| compound | symmetry | method | highest polar longitudinal frequency [cm-1] |
|---|---|---|---|
| BaVSi2O7 | Cmcm | r2SCAN+U and HSE06 | 1283 |